## isolated neutral Ru–La diatomic system, lowest electronic state found
scalar-relativistic r2SCAN results
highest occupied orbital energy (1.4 Å apart): -2.61 eV
highest occupied orbital energy (1.5 Å apart): -2.64 eV
highest occupied orbital energy (1.6 Å apart): -2.73 eV
highest occupied orbital energy (1.8 Å apart): -2.96 eV
highest occupied orbital energy (2 Å apart): -3.20 eV

## the reaction CH2CCC* → CH2C* + C2* on Co/Si-terminated CoSi(100)
RPBE//rev-vdW-DF2 results
remark: not checked against measurements
reaction energy (each species adsorbed separately): 0.63 eV

## amorphous Si₄₄N₆₂H₂₆ (a model of SiN:H at 20 at.% H concentration), reaction Si-H + HF → Si-F + H2 of one molecule with one Si-H bond, at one 1.48 Å bond picked for a low transition state, with the attacked Si bonded to H at 1.48, N at 1.71, N at 1.76 and N at 1.79 Å, and the leaving H to 1 Si, in the product
r2SCAN+rVV10 results
remark: the glass is a bond-switching model
Bader charge of the attacked Si: 3.13 e
Bader charge of the molecule's F: -0.87 e

## the reaction Cu(dmap)2(g) + 4 AlH3(N(CH3)3)(g) → CuAl2(s) + 2 AlH2(dmap)(g) + 4 N(CH3)3(g) + 4 H2(g), dmap: 1-dimethylamino-2-propoxide
ωB97M(2) with measured sublimation enthalpies and rev-vdW-DF2's formation energy of the solid results
remark: the same calculation in ωB97M-V missed its lab check
reaction enthalpy at 298 K: -3.02 eV